Relaxed structures from a DFT study of the aqueous cleavage of the In-As bond of In(OH)2(H2O)-AsH2 (a cluster model of InAs) by OH⁻; 2 further explicit waters, hydrolysis

They can include metastable forms and fragments. Learned potentials proposed many of the starting structures.

The reactants' complex (1 As, 11 H, 1 In and 6 O atoms, charge -1, singlet), relaxed in B3LYP-D4 in a continuum of water:
19
pbc="F F F"
O -1.577 -0.866 -0.484
In 0.462 -0.774 -1.063
O 0.956 1.266 -0.762
O 0.117 -0.359 2.892
As 1.06 -1.786 -3.389
O -2.073 0.81 1.535
O -0.544 2.95 0.588
O 1.323 -1.466 0.739
H -2.147 -0.746 -1.258
H 1.268 1.655 -1.592
H -0.679 0.061 2.496
H 0.568 -0.789 2.116
H 0.886 -3.214 -2.876
H 2.554 -1.782 -3.072
H -1.605 1.631 1.259
H 0.021 3.322 1.28
H 0.055 2.329 0.065
H 1.298 -2.435 0.767
H -1.944 0.192 0.759

The products' complex (1 As, 11 H, 1 In and 6 O atoms, charge -1, singlet), relaxed in B3LYP-D4 in a continuum of water:
19
pbc="F F F"
O -0.914 -2.311 1.609
In -0.243 -0.443 1.026
O 0.94 -0.454 -0.702
O -1.836 0.878 0.855
As -1.967 -2.492 -2.257
O 0.987 0.338 2.522
O 1.324 2.113 -1.269
O 1.659 2.768 1.463
H -1.261 -2.765 0.826
H 0.466 -0.936 -1.398
H -2.221 -1.418 -1.205
H -1.493 1.741 0.577
H -0.954 -3.225 -1.384
H -0.89 -1.668 -2.957
H 1.77 -0.224 2.631
H 1.151 1.136 -1.117
H 0.487 2.467 -1.605
H 1.545 2.6 0.502
H 1.45 1.894 1.884

An intermediate (1 As, 11 H, 1 In and 6 O atoms, charge -1, singlet), relaxed in B3LYP-D4 in a continuum of water:
19
pbc="F F F"
O -0.165 2.113 -2.311
In -0.889 0.759 -0.895
O -0.949 -1.289 -1.352
O -0.665 1.302 1.129
As 2.081 0.055 -0.526
O -2.96 1.1 -1.159
O 0.177 -0.651 2.703
O -0.049 -2.701 0.782
H 0.803 2.113 -2.28
H -1.869 -1.53 -1.543
H -0.391 -2.196 -0.004
H -1.519 1.629 1.452
H 2.667 -1.147 -1.241
H 2.687 -0.252 0.83
H -3.148 2.046 -1.076
H 1.117 -0.475 2.854
H -0.135 0.107 2.119
H 0.051 -2.017 1.481
H 3.155 1.035 -0.962

An intermediate (1 As, 11 H, 1 In and 6 O atoms, charge -1, singlet), relaxed in B3LYP-D4 in a continuum of water:
19
pbc="F F F"
O 0.481 -0.463 -2.051
In -0.872 -0.154 -0.513
O -0.119 0.292 1.384
O -1.054 2.109 -0.917
As 2.052 2.968 -0.348
O -2.906 -0.321 -0.818
O 0.841 -2.029 2.165
O -0.774 -2.425 0.061
H -0.369 -2.959 -0.641
H 0.521 1.016 1.263
H -0.107 2.466 -0.763
H -1.255 2.307 -1.848
H 2.6 1.75 -1.105
H 2.165 2.241 0.999
H -3.168 -1.247 -0.708
H 0.545 -1.083 1.987
H 0.468 -2.263 3.028
H -0.157 -2.483 0.843
H 1.108 0.278 -2.017
